{"formula": "BaMgZr2O6", "sg": "I-42m", "xc": "r2SCAN meta-GGA", "electron effective mass [m0]": 1.02}
{"formula": "Mg3Se2S", "sg": "Pm", "xc": "HSE06 hybrid DFT", "electron effective mass [m0]": 0.23}
{"formula": "Zr2SiGeO8", "sg": "I-4m2", "xc": "SOGGA", "remark": "doubtful", "electron effective mass [m0]": 1.46}
{"formula": "HgIn4P4S", "sg": "R3m", "xc": "GGA-PBEsol", "electron effective mass [m0]": 0.04}
{"formula": "Na2ScSbSe2S2", "sg": "P2/m", "xc": "GGA-PBEsol", "remark": "doubtful", "electron effective mass [m0]": 0.70}
{"formula": "Ti3MnO8", "sg": "Cm", "xc": "r2SCAN meta-GGA", "remark": "doubtful", "electron effective mass [m0]": 0.77}
{"formula": "cadmium metastannate", "sg": "P21/m", "xc": "SG4", "electron effective mass [m0]": 0.20}
{"formula": "LaAlTa2O8", "sg": "P2", "xc": "HSE06 hybrid DFT", "electron effective mass [m0]": 2.92}
{"formula": "Cs3BiTe3", "sg": "R3m", "xc": "GGA-PBEsol", "electron effective mass [m0]": 0.40}
{"formula": "Mg3S2Te", "sg": "Cm", "xc": "mBJ", "electron effective mass [m0]": 0.32}
{"formula": "Sb2SSeI2", "sg": "Pm", "case": "sheet, 3 layers", "xc": "HISS+SOC", "electron effective mass [m0]": 0.28}
{"formula": "MgAu2F8", "sg": "C2/m", "xc": "r2SCAN+rVV10", "electron effective mass [m0]": 1.21}
{"formula": "GaAlSeS", "sg": "P3m1", "case": "nanosheet, N = 2 layers", "xc": "rVV10", "electron effective mass [m0]": 0.51}
{"formula": "Bi2Sb2STe5", "sg": "Cm", "case": "sheet, 1 layer", "xc": "r2SCAN+D3(BJ)", "electron effective mass [m0]": 0.12}
{"formula": "Ba4C2N4Br2ICl", "sg": "P1", "xc": "GGA-PBEsol", "remark": "doubtful: it relaxed to a cell whose proportions differ from the given one's by over 8%", "electron effective mass [m0]": 0.46}
{"formula": "ordered K2.5Li0.5Sb", "sg": "R-3m", "xc": "HISS", "electron effective mass [m0]": 0.18}
{"formula": "CoSb2O3Br2", "sg": "P-1", "case": "sheet, 2 layers", "xc": "r2SCAN+rVV10", "remark": "not the ground state; doubtful", "electron effective mass [m0]": 2.85}
{"formula": "KNaPdSe2", "sg": "Cmc21", "xc": "HISS", "electron effective mass [m0]": 0.58}
{"formula": "potassium azide", "sg": "R-3m", "xc": "optB88-vdW", "electron effective mass [m0]": 1.26}
{"formula": "Sr2ScO3F", "sg": "P4/nmm", "xc": "r2SCAN meta-GGA", "electron effective mass [m0]": 0.49}
{"formula": "MnAlSi", "sg": "I4mm", "xc": "optPBE-vdW", "remark": "doubtful", "electron effective mass [m0]": 1.04}
{"formula": "ScGaAl8N10", "sg": "C2/m", "xc": "GGA-PBEsol", "remark": "doubtful", "electron effective mass [m0]": 0.69}
{"formula": "InAsS3", "sg": "Immm", "xc": "GGA-PBEsol", "remark": "doubtful: it relaxed to a cell whose proportions differ from the given one's by over 8%", "electron effective mass [m0]": 0.42}
{"formula": "MgZnSi2Sb2As2", "sg": "C2", "xc": "mBEEF", "electron effective mass [m0]": 0.18}